Simulation summary

r²SCAN+rVV10 predicts that ScInSe3 (R3m) has a formation energy of -1.30 eV per atom.

PBE predicts that AgCuF3 (Pnma) has a formation energy of -1.29 eV per atom.

PBE predicts that Ag2HgF12 (R-3) has a formation energy of -0.84 eV per atom.

r2SCAN gives chromium(III) sulfide (Cr2S3) (P-31c) a formation energy of -1.04 eV per atom. When Cr2S3 (phase not stated) is measured, the formation enthalpy is -432.3 kJ/mol (298.15 K).